DFT results

According to optB88-vdW//rev-vdW-DF2, RuF5 adsorbed on Ru/Si-terminated CsCl-type RuSi(110) precovered with 7.2 CH3 per nm² (0.97 nm² cell) (remark: the same calculation in rev-vdW-DF2 missed its lab check on clean surfaces; the surface itself rearranges; the layer rearranges into a higher form than its reference, and a lower one may exist) has an adsorption energy (negative if bound) of -2.96 eV.

At the r2SCAN+rVV10 level, initially bare Co(0001), after adsorbing 19.0 Cl per nm² (0.63 nm² cell) (remark: a lower structure may exist; a rebuilt layer, which a real surface needn't reach) shows a mean Bader charge before the modification (surface Co bonded to 2 Cl of the added atoms) of -0.02 e, a mean Bader charge after the modification (surface Co bonded to 2 Cl of the added atoms) of 0.34 e, a mean length of the intact back bonds to Co before the modification (surface Co bonded to 2 Cl of the added atoms) of 2.439 Å and a mean length of the intact back bonds to Co after the modification (surface Co bonded to 2 Cl of the added atoms) of 2.489 Å.

According to r2SCAN with half a core hole, the O atom (of those within 4 Å) whose 1s level changes most at an O vacancy (charge +2) in In-Ga-Zn oxide (amorphous, 2:1:3 metal atomic ratio) (remark: such values missed their lab check; a learned potential made the glass; some sites include a lasting rearrangement of the glass) has an onset of the O K-edge absorption (where the cross-section reaches 0.25 Mb, with 1 eV broadening, calibrated to ZnO's measured peak, mean over 30 sites) of 531.50 eV, an onset of the O K-edge absorption (where the cross-section reaches 0.25 Mb, with 1 eV broadening, calibrated to ZnO's measured peak, lowest of 30 sites) of 530.84 eV, an onset of the O K-edge absorption (where the cross-section reaches 0.25 Mb, with 1 eV broadening, calibrated to ZnO's measured peak, highest of 30 sites) of 532.65 eV, a scatter (1σ) of the onset of the O K-edge absorption (over 30 sites) of 0.47 eV, an onset of the O K-edge absorption (where the cross-section reaches 0.25 Mb, with 1 eV broadening, calibrated to ZnO's measured peak, mean over the 3 sites where it's bonded to 3 In and 1 Zn) of 531.32 eV and an onset of the O K-edge absorption (where the cross-section reaches 0.25 Mb, with 1 eV broadening, calibrated to ZnO's measured peak, mean over the 5 sites where it's bonded to 1 In, 1 Ga and 2 Zn) of 531.69 eV.

According to DD-r2SCAN, the Y$_\text{Hf}$–H$_\text{i}$ pair in hafnon (HfSiO$_4$) (in its lowest form at each charge) (remark: the supercell may bias an open shell's anisotropy; not checked against measurements) has a slope of the formation energy with tensile biaxial strain in the (001) plane (charge +1, Fermi level at the valence band top) of -238 meV/%, a slope of the formation energy with tensile strain under uniaxial stress along [100] (charge +1, Fermi level at the valence band top, minimum over orientations) of -119 meV/% and a slope of the formation energy with tensile strain under uniaxial stress along [100] (charge +1, Fermi level at the valence band top, maximum over orientations) of -107 meV/%.

At the ωB97M-V/C-PCM//B3LYP-D4 level, the cleavage of the Si-H bond of SiH(GeH$_3$)$_2$-H (a cluster model of SiGe) by HF with H$_3$O⁺ in aqueous solution (3 further explicit waters, etchant at 1 mol/L, its parts already together, direct path with no adduct) (remark: this method missed its lab check) shows a Gibbs energy barrier at 25 °C (largest rise from the reactants or any minimum reached first) of 114.0 kJ/mol and a log10 of the Eyring rate per bond in s⁻¹ (25 °C, 1 mol/L of preassociated etchant) of -7.2.

According to PBE0-D3(BJ)/SMD//B3LYP-D4 with no outer waters, the aqueous conversion of [Fe(C4H2O4)(H2O)4]⁺ (octahedral, sextet, ligand bound by 2 carboxyl O) to [Fe(C4H3O4)(OH)(H2O)3]⁺ (octahedral, sextet, ligand bound by 2 carboxyl O, protonated at carboxyl O) (balanced by liquid water; ligand, in any protonation state: maleate) (remark: not checked against measurements) has a standard Gibbs energy change at 25 °C of 10.6 kJ/mol.

According to HSE06 ΔSCF on r2SCAN geometries, the Ga$_\text{Al}$–Zr$_\text{Al}$ pair in alpha-Al$_2$O$_3$ (charge -1, atom: Ga with 3 O at 1.92 Å, part of the defect) (remark: such values missed their lab check, which had only other elements) has a core-level Ga 2p binding-energy shift (relative to Ga on Al's site at charge 0) of -2.16 eV.

According to DFT-LDA, zinc blende Al$_{0.67}$Sc$_{0.33}$N co-doped with 2.08% Ca and 2.08% Ti on the cation sites (stress-free, one quasi-random Al30Sc16TiCaN48 cell) (remark: not checked against measurements) has an energy relative to the wurtzite phase of 119.7 meV per formula unit.

According to transition-state theory on r2SCAN+rVV10, a single Cu adatom on Al(111) with both in-plane lattice constants reduced by 1.5% (remark: not checked against measurements; only a scale, as the barrier is under 3 kT) has a rate per path of hopping in the easiest direction (25 °C) of 4.1e+11 s⁻¹, a rate per path of hopping in the easiest direction (100 °C) of 5.8e+11 s⁻¹, a rate per path of hopping in the easiest direction (250 °C) of 8.6e+11 s⁻¹ and a rate per path of hopping in the easiest direction (400 °C) of 1.1e+12 s⁻¹.

At the LAK on r2SCAN geometries level, a Zn atom (bonded to 4 O at 1.89 to 2.00 Å) in amorphous In-Zn mixed oxide with a molar In-to-Zn ratio of 1:3 (defect-free, quenched sample 7) (remark: such values missed their lab check; a learned potential made the glass) shows a quadrupole coupling C_Q of ⁶⁷Zn of -16.5 MHz.

According to r2SCAN+rVV10, the reaction O-SiMe2Cl* + O3 → O-SiMeCl(OOOMe)* (oxidant's insertion; following O-H* + SiMe2Cl2 → O-SiMe2Cl* + HCl; the grafted Si is bonded to one O of the surface) on OH-terminated α-cristobalite SiO$_2$(101), 4.9 single SiOH/nm² (1.63 nm² cell) has a Bader charge of the reacting Si atom at the transition state of 3.03 e and a Bader charge of the reacting C atom at the transition state of -0.44 e.

According to HSE06 on r2SCAN geometries, an O atom (bonded to 1 In and 2 Zn; 3.09 Å from the defect) at interstitial H (charge -1; as a hydroxyl; nearest metals Zn at 2.5 Å, In at 2.7 Å, In at 2.8 Å, In at 3.0 Å and Zn at 3.1 Å) in In-Ga-Zn oxide (amorphous, 2:1:2 metal atomic ratio) (remark: such values missed their lab check; a learned potential made the glass; metals trap two of the electrons, and in HSE06 such forms are almost never as stable as charge +1; includes a lasting rearrangement of the glass) has a quadrupole coupling C_Q of ¹⁷O of 5.73 MHz.